Calculated properties

At the DFT-r2SCAN level, a freestanding 1.13 nm (11-20) film of MoP [P-6m2] (7 atomic layers, with 5.6 Cl atoms/nm² adsorbed in an ordered layer on the top face, 300 K, current along [1-100]) (remark: not checked against measurements; magnetic here, unlike the bulk, perhaps spuriously; functionals differ widely on its moments; the adsorbed atoms are so close that they probably repel and overlap) shows a ballistic conductance per width (Fermi level shifted by -0.2 eV) of 4.03 G₀/nm, a ballistic conductance per width (Fermi level shifted by -0.1 eV) of 3.72 G₀/nm, a ballistic conductance per width (Fermi level shifted by +0.1 eV) of 4.27 G₀/nm and a ballistic conductance per width (Fermi level shifted by +0.2 eV) of 3.32 G₀/nm.